{"formula": "low-density amorphous InGaZnO₄ (5.53 g/cm³)", "case": "O atom (neighbours Zn at 1.95 Å (which has 5 O), Zn at 1.97 Å (4 O), In at 2.11 Å (6 O), Zn at 2.30 Å (4 O); 2.5 Å from the defect) at interstitial H (charge -1; as H on metal; nearest metals Zn at 1.7 Å, In at 1.9 Å, Zn at 3.0 Å, Ga at 3.3 Å and Ga at 3.5 Å)", "xc": "r²SCAN", "remark": "such values missed their lab check; a learned potential made the glass; usually not the lowest form at this charge; the sign means little, as η is near 1", "electric quadrupole coupling constant C_Q of the O-17 nucleus [MHz]": -2.44, "quadrupolar asymmetry parameter η_Q": 0.96}